DFT results

DFT-LDA gives TaNbAsP (Cm) ((1+1) SL) (remark: doubtful: it includes the strain energy of another functional's geometry) a formation energy from the elements of -0.9 eV per atom.